## SiMe3(NEt2) adsorbed on amorphous SiO2 with 4.1 OH per nm², coverage 0.69 per nm², reacted: SiC7H20N (with H from the surface, unbound)
r²SCAN+rVV10 results
remark: this method missed its lab check; one small patch, and a learned potential made the glass; the surface is metastable, as it has a lower form; other products may be lower
reactive adsorption energy relative to the gas-phase molecule (negative = exothermic): -1.08 eV

## clean p(2×2) Si(100) with tilted (buckled) surface dimers and adsorbed RuO4, coverage 0.85 per nm², reacted: 4 of its O on 1 Si, inserted into a surface bond, and in the surface 1 Si-Si bond opened
r²SCAN+rVV10 results
remark: this method missed its lab check
reactive adsorption energy relative to the gas-phase molecule (negative = exothermic): -8.33 eV

## CF2 adsorbate on a bare m-HfO2(-111) slab, coverage 0.76 per nm², reacted: split into CF (on Hf and O) and F (on Hf), 1 C-F bond opened
ωB97M-V//r²SCAN+rVV10 results
remark: not checked against measurements; other products may be lower
reactive adsorption energy relative to the gas-phase molecule (negative = exothermic): -3.25 eV